First-principles data

Al(dmap)I adsorbed on Al/Ni-terminated NiAl(110), dmap: 1-dimethylamino-2-propoxide
functional: rev-vdW-DF2
d_Al–N of the adsorbed species: 2.13 angstrom
length of the longest C-N bond within the adsorbed species: 1.50 angstrom
d_Al–I of the adsorbed species: 2.64 angstrom